First-principles data

Formula	Space group	System	Method	Remark	Result	experimental value
Co2IrNiTi8	I4/mmm	-	GGA-PBEsol	-	formation energy -0.42 eV per atom	-
La2Pt3As	Fmmm	-	r²SCAN	-	D(E) averaged from about 0.4 eV below to about 0.4 eV above EF 0.436 states/eV per atom	-
nickel monoaluminide	P-3m1	neutral antisite Al on the Ni sublattice (AlNi) (next to 3 Al and 9 Ni), 54-atom cell	TASK	-	D(E) averaged from about 0.4 eV below to about 0.4 eV above EF 0.768 states/eV per atom; spin polarisation near the Fermi level -45.85 %; maximum spin magnetic moment on a single atom 0.751 μB	-
Ca2CoCu2O5	Cmmm	-	r²SCAN	-	calculated bandgap 0.00 eV	-
InKS	Cmcm	-	HSE06	doubtful: it includes the strain energy of another functional's geometry	formation energy -0.85 eV per atom	-
In3Zr2	P4/m	-	PET-OMat-S (machine-learned potential)	-	elastic stiffness c44 64.87 GPa; highest Γ-point phonon frequency of the simulation cell 185.7 cm-1; νH 0.257; longitudinal sound velocity vl (polycrystalline) 4.361 km/s; polycrystalline transverse sound velocity 2.496 km/s; Debye temperature derived from elastic moduli 292.7 K	-
Ag2FeSnS4	Pmn21	-	HSE06	not the ground state	magnetic moment 0.50 μB/atom	-
LiNa3O5W	P-1	(110)-oriented surface, 8.7 Å film	r²SCAN+D3(BJ)	-	ionization potential 5.19 eV	-
cobalt metal	P6/mmm	(0001)-oriented surface, 3.2 Å film	PBEsol+SOC	-	calculated bandgap 0.00 eV	bulk Co (P63/mmc): band gap 0 eV (a metal, no gap)
Hf2S8TaZr	Cm	substitutional As on the S site (AsS) (site 6 of 8), 1 in 16	rVV10	-	substitution energy 1.91 eV	-
As3Cd3PbSb3Sn2	Cm	-	r²SCAN+rVV10+SOC	-	calculated bandgap 0.00 eV	-
K2NaLiPbO4	Cm	-	r²SCAN	-	average electron effective mass 0.45 m₀	-
Ca2GeAs2	Cmc21	-	GGA-PBEsol	-	formation energy -0.82 eV per atom	-
Nb9Ta2	C2/m	neutral Nb vacancy defect (VNb) (site 3 of 5), 33-atom cell, Nb-rich	r²SCAN+rVV10	-	ΔEf 3.13 eV	-
B5P2AsSb2	Imm2	-	PET-OMAD-S+D3(BJ) (machine-learned potential)	-	G_VRH 97.35 GPa; Hill-averaged Young's modulus 236.0 GPa; νH 0.212; empirically predicted hardness HV 14.70 GPa; longitudinal sound velocity vl (polycrystalline) 7.164 km/s; polycrystalline transverse sound velocity 4.330 km/s	-
GaIn2Zr	I4/mmm	(100)-oriented surface, 4.1 Å film	PET-OMAD-S (machine-learned potential)	-	E_surf 1.30 J m-2	-